| compound | symmetry | method | density of states effective mass for electrons [m₀] | effective density of states for electrons at T = 300 K [cm^-3] | gap to the next-higher conduction band in the same spin channel [eV] | hole effective mass [m₀] | density-of-states mass m_d* for holes [m₀] | hole effective density of states (Nv) at 300 K [cm^-3] |
|---|---|---|---|---|---|---|---|---|
| RbTlFe₂I₈ | No. 12 | r2SCAN+U+rVV10 | 11 | 9.5e+20 | 0.00 | 2.9 | 5.5 | 3.2e+20 |